First-principles data

DFT-HSE06 predicts that Ga on Mg's site next to Li on Mg's site in MgO (Fm-3m) (in its lowest form at each charge) (remark: the supercell may bias an open shell's anisotropy; not checked against measurements) has a Fermi level above E$_{V}$ at which the stable charge state changes between +1 and 0, for a hydrostatic volume change of -1.5% of 0.017 eV, a Fermi level above E$_{V}$ at which the stable charge state changes between +1 and 0, for a hydrostatic volume change of +1.5% of 0.059 eV, an ε(+1/0) − E$_{VBM}$ at +2% (001) biaxial strain, lowest-energy orientation of 0.056 eV and a Fermi level above E$_{V}$ at which the stable charge state changes between +1 and 0, for the lowest-energy defect orientation at +1% strain under uniaxial stress along [110] of 0.014 eV. DFT-HSE06 gives zinc-site platinum (PtZn) in zinc-blende ZnS (F-43m) a Pt–S nearest-neighbour bond length for charge -2 of 2.24 Å and an off-center displacement of Pt (charge state -2) of 1.11 Å. HSE06 on r2SCAN geometries predicts that an In atom (bonded to 5 O; 3.26 Å from the defect) at an O vacancy (charge 0; the missing O was bonded to 4 In; nearest metals In at 1.7 Å, In at 2.2 Å, In at 2.4 Å, In at 2.8 Å and In at 3.3 Å) in amorphous InGaO_x (In/Ga = 3/1) (remark: such values missed their lab check, which had only other elements; a learned potential made the glass; it may ionize in a larger cell) has a C_Q (e²qQ/h) of ¹¹⁵In of 172 MHz. r2SCAN molecular dynamics gives the recoil ejection of O from the surface of monoclinic-phase HfO$_{2}$(-111) without adsorbates (1.31 nm² slab at 0 K, O launched at 13.7 eV along the outward normal from 1.94 Å below the top atom, 4 bonds to substrate Hf, single run) a restoring force F acting on the recoiling O atom at 4.26 fs of 3.92 eV/Å, a restoring force F acting on the recoiling O atom at 8.87 fs of 4.70 eV/Å, a restoring force F acting on the recoiling O atom at 13.15 fs of 5.21 eV/Å, a restoring force F acting on the recoiling O atom at 19.19 fs of 2.00 eV/Å, a restoring force F acting on the recoiling O atom at 26.17 fs of 2.28 eV/Å and a restoring force F acting on the recoiling O atom at 32.69 fs of 2.07 eV/Å.